Calculations on a neutral missing nickel atom (site 3 of 4) in LaY3Ni8 intermetallic (#8) (36-atom supercell) with r2SCAN+rVV10 yield a density of states within about 0.4 eV of the Fermi level of 0.636 states/eV per atom.